DFT results

| crystal | space group | theory | remark | formation energy [eV per atom] |
|---|---|---|---|---|
| BaSr5SSe3Te2 | Cm | WC | doubtful: it includes the strain energy of another functional's geometry | -1.96 |